Calculated properties

## thermal ALD of CuAl2 on Al-terminated θ-CuAl2(001) from Cu(acac)2, then AlI3, then H2, doses: 10 Pa for 2 s then 100 Pa for 10 s then 100 Pa for 10 s, with 5 s purges, acac: acetylacetonate
a mean-field microkinetic model on rev-vdW-DF2 (worse than guessing on published processes) results
remark: this model missed its lab check; the precursor already loosens a ligand as it lands; the model has no sink for the precursor's carbon, so any that stays limits growth; saturation is unsure, as dense layers rebuild the surface; no growth of CuAl2, with solid Al2O3 favoured; that may be false, as this functional puts deposition too far uphill; not yet steady
net Al gain per ALD cycle at a substrate temperature of 200 °C: -0.0056 atoms/nm²
net Cu gain per ALD cycle at a substrate temperature of 200 °C: 0.00 atoms/nm²
net Al gain per ALD cycle at a substrate temperature of 300 °C: -0.044 atoms/nm²
net Cu gain per ALD cycle at a substrate temperature of 300 °C: -0.015 atoms/nm²